Computed values

Q: What does r²SCAN+rVV10 give for HgCdO₂(100) deposited on CaZn₂As₂(0001)?
A: The work of separation is 1.01 J/m2, the shortest nearest-neighbour distance across the interface is 2.01 angstrom and the interface dipole is 0.04 eV.

Task: estimate the r²SCAN+rVV10 result for GaSb(110) deposited on CuPN₂(101).
Answer: work of separation 1.41 J/m2, shortest nearest-neighbour distance across the interface 1.88 angstrom and interface dipole -0.72 eV

Task: estimate the r²SCAN+rVV10 result for ZrB₂(101̄1) deposited on Au(100).
Answer: work of separation 3.03 J/m2, shortest nearest-neighbour distance across the interface 2.15 angstrom and work function difference (film minus the substrate) -0.97 eV

Task: estimate the r²SCAN+rVV10 result for Ni₃Se₂(101̄1) deposited on Rh₂P(100).
Answer: work of separation 2.70 J/m2, shortest nearest-neighbour distance across the interface 2.39 angstrom and work function difference (film minus the substrate) 0.01 eV

Task: estimate the r²SCAN+rVV10 result for Ta(110) deposited on YNiSb(110) (remark: this method failed a lab check: work of separation).
Answer: work of separation 3.38 J/m2

Task: estimate the r²SCAN+rVV10 result for Gd₃GaO₆(110) deposited on TeO₃(011̄2).
Answer: work of separation 1.88 J/m2, shortest nearest-neighbour distance across the interface 1.95 angstrom and interface dipole -3.12 eV

Q: What does r²SCAN+rVV10 give for YGe(010) deposited on PbZrO₃(100) (remark: this method failed a lab check: work of separation)?
A: The work of separation is 1.13 J/m2.

Q: What does r²SCAN+rVV10 give for NiAs(101̄0) deposited on Si₂CN₄(100) (remark: this method failed a lab check: work of separation)?
A: The work of separation is 0.75 J/m2.

Q: What does r²SCAN+rVV10 give for R-3c Ba3W2O9(11-23) on F-43m ZnS(110)?
A: The work of separation is 0.57 J/m2, the shortest nearest-neighbour distance across the interface is 1.98 angstrom and the interface dipole is -1.57 eV.

Q: What does r²SCAN+rVV10 give for Rh₂P(100) deposited on HfTe₃(001)?
A: The work of separation is 2.27 J/m2, the shortest nearest-neighbour distance across the interface is 2.55 angstrom and the work function difference (film minus the substrate) is -0.33 eV.

Q: What does r²SCAN+rVV10 give for Nb(110) bonded to LaOBr(001) (remark: this method failed a lab check: a work of adhesion's change between two substrates)?
A: The work of separation is 0.57 J/m2, the work of adhesion (limited to the metal's work of cohesion) is 0.57 J/m2 and the wetting angle is 140 degrees.

Q: What does r²SCAN+rVV10 give for Fm-3m PrN(100) on R-3m GaGeTe(0001)?
A: The work of separation is 0.53 J/m2, the shortest nearest-neighbour distance across the interface is 3.44 angstrom and the interface dipole is -1.24 eV.